Ba2Pd3SnSb4 in P-4m2, No. 115 by r2SCAN+rVV10 => resistivity–mean free path product along the worst axis 101 ×10⁻¹⁶ Ω m²
MoPd2Cu in P4/mmm by r²SCAN => resistivity–mean free path product along the worst axis 10.5 ×10⁻¹⁶ Ω m²
Zr5GaSn3 in P6_3/mcm, No. 193 by r²SCAN => resistivity–mean free path product along the worst axis 34.5 ×10⁻¹⁶ Ω m²
Sc2Mg2Pd in I4/mmm by r²SCAN => resistivity–mean free path product along the worst axis 26.0 ×10⁻¹⁶ Ω m²